Calculated properties

Q: What does HSE06 give for Cu2LiNaTe2 in P4mm?
A: The heat of formation is -0.65 eV/atom.

Q: What does HSEsol give for Bi2Mg2Sr in P-3m1?
A: The average volume per atom is 31.2 Å^3/atom.

Q: What does r2SCAN+rVV10 give for Hg2Li3CsS4 in I-4m2?
A: The mass per unit volume is 5.04 g/cc, the E_hull (compound itself excluded from the hull) is 39 meV/atom and the atomization energy per atom is 2.95 eV/atom.

Q: What does PBEsol+DMFT at 600 K with U = 5.8 eV, paramagnetic give for TiCr2La2BaO9 in P-3m1 (u: 5.8, double counting: following, kelvin: 600)?
A: The DMFT long-time local moment along one axis in the paramagnetic state, maximum over sites is 2.9 μB and the largest single-axis instantaneous local moment from dynamical mean-field theory is 3.02 μB.